Compound, Space group, System, Method, Conduction band minimum below the vacuum level [eV]
IrSiTe (100), P2_1/c, 17.3 Å film, WC, 4.66
MnPd2O6, P-31m, "two-dimensional crystal, 2 layers", r²SCAN+rVV10, 6.52